1. tetragonal WMo2Cr(110) surface in P4/mmm, 8.7 Å slab: r2SCAN mean distance to the nearest neighbour 2.565 Å, distance between the film's outermost nuclei 6.485 Å, shortest distance between two atoms 2.453 Å
2. monoclinic Sc2V3O8(100) surface in C2/m, 5.0 Å slab: r2SCAN mean distance to the nearest neighbour 1.907 Å, distance between the film's outermost nuclei 3.667 Å, shortest distance between two atoms 1.888 Å
3. tetragonal Ga2SiSe(110) surface in I-42d, 4.0 Å slab: HSE06 mean distance to the nearest neighbour 2.384 Å, distance between the film's outermost nuclei 2.917 Å, shortest distance between two atoms 2.370 Å
4. rhombohedral Rh2Ni3(10-11) surface in R-3m, 6.7 Å slab: PBEsol mean distance to the nearest neighbour 2.438 Å, distance between the film's outermost nuclei 5.948 Å, shortest distance between two atoms 2.371 Å